{"formula": "ordered Hf0.75Zr0.25O2", "sg": "I-42m", "case": "conduction electrons", "xc": "r²SCAN+SOC", "Seebeck coefficient at 600 K (doping 1e+18 per cm³) [μV/K]": -724, "Seebeck coefficient at 600 K (doping 1e+19 per cm³) [μV/K]": -526, "Seebeck coefficient at 600 K (doping 1e+20 per cm³) [μV/K]": -332, "Seebeck coefficient at 600 K (doping 1e+21 per cm³) [μV/K]": -153}
{"formula": "γ-MnP4", "xc": "r2SCAN", "nearest neighbours (P–P) [Å]": 2.18, "nearest neighbours (Mn–P) [Å]": 2.20}
{"formula": "PtSeS", "sg": "C2/m", "case": "at 300 K", "xc": "r²SCAN+rVV10", "median free path (heat carriers) [nm]": 210, "median speed (heat carriers) [km/s]": 2.6, "median lifetime (heat carriers) [ps]": 61}
{"formula": "ZnAl2SeS3", "sg": "P1", "xc": "r2SCAN", "vibrational free energy (50 K) [meV/atom]": 46, "vibrational free energy (100 K) [meV/atom]": 43, "vibrational free energy (200 K) [meV/atom]": 30, "vibrational free energy (298 K) [meV/atom]": 7, "vibrational free energy (600 K) [meV/atom]": -104, "vibrational free energy (1000 K) [meV/atom]": -309}